DFT (r2SCAN) predicts that the (001) surface of B11 ZrAg in P4/nmm (13.1 Å film) has a mean density of states in a window of roughly ±0.2 eV centred on EF of 0.968 states/eV per atom.